Calculated properties

Compound  Symmetry  System  Functional  Atomic volume [Å³/atom]
B2 ScAl  Pm-3m  (111) biaxial strain, ε = +1.5%  PBE  20